DFT results

Q: What does MACE-MPA-0 (machine-learned potential) give for MnCo3 [P4/mmm]?
A: The compression modulus is 156 GPa.

Q: What does hybrid DFT (HSE06) give for Ta2Ti2WRu3 [P4mm] (superlattice with a 2 + 2 repeat)?
A: The compression modulus is 248 GPa.

Task: estimate the DFT (r2SCAN) result for wurtzite germanium carbide.
Answer: compression modulus 189 GPa

Task: estimate the DFT (LDA) result for MoWO6 [P3] (superlattice with a 1 + 1 repeat).
Answer: compression modulus 111 GPa

Task: estimate the PET-MAD-S 1.6+D3(BJ) (machine-learned potential) result for RbBrF [I4/mmm].
Answer: compression modulus 24 GPa

Task: estimate the DFT-PBEsol result for Zr2SnPt [Amm2] (1 + 1 superlattice).
Answer: compression modulus 133 GPa

Q: What does r²SCAN+D3(BJ) give for NbS2H [R3m]?
A: The compression modulus is 60 GPa.

Task: estimate the SevenNet-l3i5 (machine-learned potential) result for ScRuGa [Imma].
Answer: compression modulus 130 GPa

Q: What does MACE-MPA-0 (machine-learned potential) give for TiNi2Ge2 [I4/mmm]?
A: The compression modulus is 169 GPa.

Q: What does PET-OMAD-S+D3(BJ) (machine-learned potential) give for CsKBa2Sb2 [P-3m1] (1 + 1 superlattice)?
A: The compression modulus is 27 GPa.

Q: What does PET-OMat-S (machine-learned potential) give for SrNiPtGe [P2/m] (1 + 1 superlattice)?
A: The compression modulus is 72 GPa.

Q: What does PET-OMat-S (machine-learned potential) give for TiMnCo4Sn2 [P4/nmm] (superlattice with a 2 + 2 repeat)?
A: The compression modulus is 159 GPa.

Task: estimate the rVV10 result for MgZrCo2Ni2 [Imm2] (1 + 1 superlattice).
Answer: compression modulus 152 GPa

Task: estimate the SevenNet-0 (machine-learned potential) result for BaSrCu6Si2 [P-4m2] (superlattice with a 1 + 1 repeat).
Answer: compression modulus 61 GPa

Task: estimate the SevenNet-0 (machine-learned potential) result for LaYPt4Ga4 [P4/nmm] (2 + 2 superlattice).
Answer: compression modulus 107 GPa

Task: estimate the DFT-PBEsol result for SrCaMgH6 [P3m1] (1 + 1 superlattice).
Answer: compression modulus 51 GPa

Q: What does PET-MAD-S 1.6 (machine-learned potential) give for Hf4CN2 [I-4m2]?
A: The compression modulus is 192 GPa.

Q: What does DFT-PBEsol give for AlAg [P-6m2] (superlattice with a 1 + 1 repeat)?
A: The compression modulus is 107 GPa.

Task: estimate the PET-OMat-S (machine-learned potential) result for Rb2ZrI6 [Fm-3m].
Answer: compression modulus 9 GPa

Q: What does MACE-MPA-0 (machine-learned potential) give for PtRhIn4 [P4/mmm] (superlattice with a 1 + 1 repeat)?
A: The compression modulus is 79 GPa.

Q: What does PET-OMat-S (machine-learned potential) give for IrRhCo8 [P2_1/m] (superlattice with a 2 + 2 repeat)?
A: The compression modulus is 164 GPa.

Q: What does DFT-PBEsol give for WPd2Cd [R-3m]?
A: The compression modulus is 186 GPa.

Task: estimate the DFT-PBEsol result for InSnCu2 [P-3m1] (2 + 2 superlattice).
Answer: compression modulus 92 GPa

Task: estimate the DFT-PBEsol result for Cs2AuCuTeSe [Cm] (superlattice with a 1 + 1 repeat).
Answer: compression modulus 14 GPa

Task: estimate the SevenNet-l3i5 (machine-learned potential) result for Rh4Co2Al3Pt3 [Cmmm] (superlattice with a 1 + 1 repeat).
Answer: compression modulus 231 GPa

Q: What does PET-OMAD-S (machine-learned potential) give for La2ScGaC [P4/mmm]?
A: The compression modulus is 66 GPa.

Q: What does PET-MAD-S 1.6 (machine-learned potential) give for CaMgSbH [P-6m2]?
A: The compression modulus is 46 GPa.

Task: estimate the SevenNet-l3i5 (machine-learned potential) result for Au4TiCu [Amm2] (superlattice with a 1 + 1 repeat).
Answer: compression modulus 127 GPa

Q: What does WC give for NiAs-type AuSn?
A: The compression modulus is 86 GPa.

Task: estimate the PET-OMat-S (machine-learned potential) result for CsNaZn2AsP [Pm] (2 + 2 superlattice).
Answer: compression modulus 23 GPa

Task: estimate the MACE-MPA-0 (machine-learned potential) result for NbCu2Al [P4/mmm].
Answer: compression modulus 144 GPa

Task: estimate the MACE-MPA-0 (machine-learned potential) result for MgCu2SnSe2S2 [P2] (superlattice with a 1 + 1 repeat).
Answer: compression modulus 55 GPa